Computed values

DFT (PBEsol) gives S substituting for N in Al6C3N2 (R-3m) (1 in 6) (remark: doubtful) a net spin magnetization integrated over the cell of 0.005 Bohr magnetons and a largest local spin magnetic moment μ_spin of 0.000 Bohr magnetons.
DFT (PBEsol) predicts that Zn2HfO4 (Fd-3m) has a formation energy from the elements of -2.24 eV/atom.